DFT results

| Formula | Symmetry | Theory | Electron effective mass [m_e] |
|---|---|---|---|
| KTlMnBr4 | P21/m | r2SCAN+U+rVV10 | 1.10 |
| Tl₂HgPuS₄ | P2/m | r2SCAN+rVV10 | 17.00 |
| Na₂Sm₂Ti₃O₁₀ | I4/mmm | DFT-r2SCAN | 0.63 |
| SrTh(CN2)3 | R3 | DFT-r2SCAN | 1.60 |
| BaCaYSbO6 | F-43m | DFT-r2SCAN | 0.40 |
| C₈H₁₄O₄ | P2₁/c | r2SCAN+rVV10 | 6.40 |
| AgCoS₂ | P6₃/mmc | DFT-r2SCAN | 0.46 |
| Cu2HfTe2S | C2/m | DFT-r2SCAN | 0.91 |
| C₁₄H₁₀F₆N₆ | C2/c | r2SCAN+rVV10 | 5.70 |
| Mn₂VO₅ | C2/c | r2SCAN+U | 1.10 |
| NaLiAlF₅ | C2/c | DFT-r2SCAN | 0.62 |
| NaTi2SbO6 | P4mm | DFT-r2SCAN | 1.40 |
| PrTmS₃ | P2₁/m | DFT-r2SCAN | 0.45 |
| RuOF₂ | Pca2₁ | r2SCAN+rVV10 | 4.00 |
| Ca(BF₄)F | C2/c | DFT-r2SCAN | 0.67 |
| Na4BiIn3O8 | R-3m | DFT-r2SCAN | 0.54 |
| Ac₂CoFeO₆ | P4/mmm | r2SCAN+U | 1.30 |
| Rb₂PdCrS₄ | Fddd | r2SCAN+rVV10 | 5.10 |
| Ra2GdNpO6 | Fm-3m | DFT-r2SCAN | 26.00 |
| KCeGeS₄ | P2₁ | r2SCAN+rVV10 | 32.00 |
| Na4Sc3CrO8 | R-3m | r2SCAN+U | 2.10 |
| Cs2NaCuF6 | Fm-3m | DFT-r2SCAN | 6.50 |
| IrWTe4 | Cm | r2SCAN+rVV10 | 1.20 |
| CuFe₅(PO₄)₆ | R3 | r2SCAN+U | 13.00 |